Simulation summary

monoclinic Li6F5Cl (No. 10), O_F defect (site 2 of 3), 1 of 10 replaced | DFT (PBE) (remark: doubtful) | net spin moment of the cell: 0.999 μB